Relaxed structures from a DFT study of these cases:
- a bilayer of BiTeBr (Te-Bi-Br from the bottom) on BiTeBr (Br-Bi-Te from the bottom) in AcB CaB stacking; sites lettered from the bottom, anions in capitals
- a bilayer of BiTeBr (Te-Bi-Br from the bottom) on BiTeBr (Br-Bi-Te from the bottom) midway between AcB CaB and AcB AbC stacking; sites lettered from the bottom, anions in capitals
- a bilayer of BiTeBr (Te-Bi-Br from the bottom) on BiTeBr (Br-Bi-Te from the bottom) in AcB BcA stacking; sites lettered from the bottom, anions in capitals
- a bilayer of BiTeBr (Te-Bi-Br from the bottom) on BiTeBr (Br-Bi-Te from the bottom) sliding from AcB CaB to AcB AbC stacking; sites lettered from the bottom, anions in capitals
- a bilayer of BiTeBr (Te-Bi-Br from the bottom) on BiTeBr (Br-Bi-Te from the bottom) with its upper layer shifted 1/6 of the cell's long diagonal from AcB BcA stacking; sites lettered from the bottom, anions in capitals
- a bilayer of BiTeBr (Te-Bi-Br from the bottom) on BiTeBr (Br-Bi-Te from the bottom) with its upper layer shifted 5/12 of the cell's long diagonal from AcB BcA stacking; sites lettered from the bottom, anions in capitals

They can include metastable forms, forms that only their symmetry keeps from distorting, and reference structures, such as a clean host or a free molecule. Many lattices were held, and may come from another functional.

A free-standing sheet (2 Bi, 2 Br and 2 Te atoms), relaxed in r2SCAN+rVV10:
6
Lattice="3.7034 -2.1382 0 3.7034 2.1382 0 0 0 25" pbc="T T F"
Br 4.938 0 6.856
Bi 2.469 0 8.682
Te 0 0 10.441
Te 0 0 14.559
Bi 2.469 0 16.318
Br 4.938 0 18.144

A free-standing sheet (2 Bi, 2 Br and 2 Te atoms), relaxed in r2SCAN+rVV10 with the layers' lateral shift held:
6
Lattice="3.7034 -2.1382 0 3.7034 2.1382 0 0 0 25" pbc="T T F"
Br 4.939 0 7.021
Bi 2.473 0 8.847
Te 7.402 0 10.607
Te 1.239 0 14.393
Bi 3.697 0 16.153
Br 6.174 0 17.979

A free-standing sheet (2 Bi, 2 Br and 2 Te atoms), relaxed in r2SCAN+rVV10:
6
Lattice="3.7034 -2.1382 0 3.7034 2.1382 0 0 0 25" pbc="T T F"
Br 4.938 0 7.271
Bi 2.469 0 9.1
Te 0 0 10.86
Te 2.469 0 14.141
Bi 4.938 0 15.901
Br 0 0 17.728

A free-standing sheet (2 Bi, 2 Br and 2 Te atoms), relaxed in r2SCAN+rVV10 with the layers' lateral shift held:
6
Lattice="3.7034 -2.1382 0 3.7034 2.1382 0 0 0 25" pbc="T T F"
Br 4.934 0 7.228
Bi 2.47 0 9.056
Te 0.002 0 10.816
Te 3.084 0 14.185
Bi 5.561 0 15.944
Br 0.614 0 17.771

A free-standing sheet (2 Bi, 2 Br and 2 Te atoms), relaxed in r2SCAN+rVV10 with the layers' lateral shift held:
6
Lattice="3.7034 -2.1382 0 3.7034 2.1382 0 0 0 25" pbc="T T F"
Br 4.933 0 7.193
Bi 2.473 0 9.021
Te 0 0 10.781
Te 3.703 0 14.219
Bi 6.177 0 15.979
Br 1.23 0 17.807

A free-standing sheet (1 Bi, 1 Br and 1 Te atoms), relaxed in r2SCAN+rVV10:
3
Lattice="3.6775 -2.1382 0 3.6775 2.1382 0 0 0 18" pbc="T T F"
Te 7.349 0 7.202
Bi 2.451 0 8.964
Br 4.91 0 10.799

A free-standing sheet (1 Bi, 1 Br and 1 Te atoms), relaxed in r2SCAN+rVV10:
3
Lattice="3.7293 -2.1382 0 3.7293 2.1382 0 0 0 18" pbc="T T F"
Te 0.006 0 7.216
Bi 2.487 0 8.965
Br 4.965 0 10.784

A free-standing sheet (2 Bi, 2 Br and 2 Te atoms), relaxed in rev-vdW-DF2:
6
Lattice="3.7058 -2.1395 0 3.7058 2.1395 0 0 0 25" pbc="T T F"
Br 4.941 0 6.88
Bi 2.471 0 8.719
Te 0 0 10.502
Te 0 0 14.498
Bi 2.471 0 16.281
Br 4.941 0 18.12

A free-standing sheet (2 Bi, 2 Br and 2 Te atoms), relaxed in rev-vdW-DF2 with the layers' lateral shift held:
6
Lattice="3.7058 -2.1395 0 3.7058 2.1395 0 0 0 25" pbc="T T F"
Br 4.942 0 7.043
Bi 2.475 0 8.884
Te 7.406 0 10.667
Te 1.24 0 14.333
Bi 3.699 0 16.117
Br 6.178 0 17.956

A free-standing sheet (2 Bi, 2 Br and 2 Te atoms), relaxed in rev-vdW-DF2:
6
Lattice="3.7058 -2.1395 0 3.7058 2.1395 0 0 0 25" pbc="T T F"
Br 4.941 0 7.31
Bi 2.471 0 9.153
Te 0 0 10.938
Te 2.471 0 14.063
Bi 4.941 0 15.847
Br 0 0 17.689

A free-standing sheet (2 Bi, 2 Br and 2 Te atoms), relaxed in rev-vdW-DF2 with the layers' lateral shift held:
6
Lattice="3.7058 -2.1395 0 3.7058 2.1395 0 0 0 25" pbc="T T F"
Br 4.937 0 7.265
Bi 2.472 0 9.107
Te 0.003 0 10.892
Te 3.086 0 14.109
Bi 5.565 0 15.893
Br 0.614 0 17.734

A free-standing sheet (2 Bi, 2 Br and 2 Te atoms), relaxed in rev-vdW-DF2 with the layers' lateral shift held:
6
Lattice="3.7058 -2.1395 0 3.7058 2.1395 0 0 0 25" pbc="T T F"
Br 4.936 0 7.231
Bi 2.476 0 9.073
Te 0 0 10.857
Te 3.706 0 14.143
Bi 6.181 0 15.927
Br 1.23 0 17.769

A free-standing sheet (1 Bi, 1 Br and 1 Te atoms), relaxed in rev-vdW-DF2:
3
Lattice="3.6798 -2.1395 0 3.6798 2.1395 0 0 0 18" pbc="T T F"
Te 7.353 0 7.184
Bi 2.453 0 8.968
Br 4.913 0 10.816

A free-standing sheet (1 Bi, 1 Br and 1 Te atoms), relaxed in rev-vdW-DF2:
3
Lattice="3.7317 -2.1395 0 3.7317 2.1395 0 0 0 18" pbc="T T F"
Te 0.006 0 7.199
Bi 2.488 0 8.969
Br 4.969 0 10.801

A free-standing sheet (2 Bi, 2 Br and 2 Te atoms), relaxed in optB86b-vdW:
6
Lattice="3.6939 -2.1327 0 3.6939 2.1327 0 0 0 25" pbc="T T F"
Br 4.925 0 6.877
Bi 2.463 0 8.72
Te 0 0 10.506
Te 0 0 14.494
Bi 2.463 0 16.28
Br 4.925 0 18.123

A free-standing sheet (2 Bi, 2 Br and 2 Te atoms), relaxed in optB86b-vdW with the layers' lateral shift held:
6
Lattice="3.6939 -2.1327 0 3.6939 2.1327 0 0 0 25" pbc="T T F"
Br 4.926 0 7.039
Bi 2.467 0 8.883
Te 7.382 0 10.669
Te 1.236 0 14.331
Bi 3.687 0 16.117
Br 6.158 0 17.96

A free-standing sheet (2 Bi, 2 Br and 2 Te atoms), relaxed in optB86b-vdW:
6
Lattice="3.6939 -2.1327 0 3.6939 2.1327 0 0 0 25" pbc="T T F"
Br 4.925 0 7.305
Bi 2.463 0 9.152
Te 0 0 10.94
Te 2.463 0 14.061
Bi 4.925 0 15.848
Br 0 0 17.693

A free-standing sheet (2 Bi, 2 Br and 2 Te atoms), relaxed in optB86b-vdW with the layers' lateral shift held:
6
Lattice="3.6939 -2.1327 0 3.6939 2.1327 0 0 0 25" pbc="T T F"
Br 4.921 0 7.259
Bi 2.464 0 9.105
Te 0.003 0 10.892
Te 3.076 0 14.108
Bi 5.547 0 15.895
Br 0.612 0 17.74

A free-standing sheet (2 Bi, 2 Br and 2 Te atoms), relaxed in optB86b-vdW with the layers' lateral shift held:
6
Lattice="3.6939 -2.1327 0 3.6939 2.1327 0 0 0 25" pbc="T T F"
Br 4.92 0 7.226
Bi 2.468 0 9.071
Te 0 0 10.858
Te 3.694 0 14.142
Bi 6.162 0 15.929
Br 1.226 0 17.774

A free-standing sheet (1 Bi, 1 Br and 1 Te atoms), relaxed in optB86b-vdW:
3
Lattice="3.668 -2.1327 0 3.668 2.1327 0 0 0 18" pbc="T T F"
Te 7.329 0 7.181
Bi 2.445 0 8.968
Br 4.897 0 10.819

A free-standing sheet (1 Bi, 1 Br and 1 Te atoms), relaxed in optB86b-vdW:
3
Lattice="3.7197 -2.1327 0 3.7197 2.1327 0 0 0 18" pbc="T T F"
Te 0.006 0 7.196
Bi 2.48 0 8.969
Br 4.953 0 10.804

A free-standing sheet (2 Bi, 2 Br and 2 Te atoms), relaxed in LDA:
6
Lattice="3.6467 -2.1054 0 3.6467 2.1054 0 0 0 25" pbc="T T F"
Br 4.862 0 7.006
Bi 2.431 0 8.797
Te 0 0 10.561
Te 0 0 14.439
Bi 2.431 0 16.203
Br 4.862 0 17.994

A free-standing sheet (2 Bi, 2 Br and 2 Te atoms), relaxed in LDA with the layers' lateral shift held:
6
Lattice="3.6467 -2.1054 0 3.6467 2.1054 0 0 0 25" pbc="T T F"
Br 4.861 0 7.174
Bi 2.435 0 8.966
Te 7.29 0 10.732
Te 1.219 0 14.268
Bi 3.64 0 16.034
Br 6.081 0 17.826

A free-standing sheet (2 Bi, 2 Br and 2 Te atoms), relaxed in LDA:
6
Lattice="3.6467 -2.1054 0 3.6467 2.1054 0 0 0 25" pbc="T T F"
Br 4.862 0 7.462
Bi 2.431 0 9.259
Te 0 0 11.029
Te 2.431 0 13.972
Bi 4.862 0 15.74
Br 0 0 17.537

A free-standing sheet (2 Bi, 2 Br and 2 Te atoms), relaxed in LDA with the layers' lateral shift held:
6
Lattice="3.6467 -2.1054 0 3.6467 2.1054 0 0 0 25" pbc="T T F"
Br 4.858 0 7.413
Bi 2.433 0 9.209
Te 0.003 0 10.978
Te 3.037 0 14.022
Bi 5.477 0 15.791
Br 0.603 0 17.586

A free-standing sheet (2 Bi, 2 Br and 2 Te atoms), relaxed in LDA with the layers' lateral shift held:
6
Lattice="3.6467 -2.1054 0 3.6467 2.1054 0 0 0 25" pbc="T T F"
Br 4.857 0 7.38
Bi 2.436 0 9.175
Te 0 0 10.943
Te 3.647 0 14.057
Bi 6.083 0 15.825
Br 1.21 0 17.62

A free-standing sheet (1 Bi, 1 Br and 1 Te atoms), relaxed in LDA:
3
Lattice="3.6212 -2.1054 0 3.6212 2.1054 0 0 0 18" pbc="T T F"
Te 7.236 0 7.218
Bi 2.414 0 8.981
Br 4.835 0 10.782

A free-standing sheet (1 Bi, 1 Br and 1 Te atoms), relaxed in LDA:
3
Lattice="3.6722 -2.1054 0 3.6722 2.1054 0 0 0 18" pbc="T T F"
Te 0.006 0 7.233
Bi 2.448 0 8.982
Br 4.89 0 10.766

A free-standing sheet (2 Bi, 2 Br and 2 Te atoms), relaxed in r2SCAN+rVV10 with the layers' lateral shift held:
6
Lattice="3.7034 -2.1382 0 3.7034 2.1382 0 0 0 25" pbc="T T F"
Br 4.934 0 7.117
Bi 2.473 -0.005 8.943
Te 3.704 -2.133 10.703
Te 3.704 0.529 14.297
Bi 6.176 0.54 16.057
Br 1.231 0.535 17.883
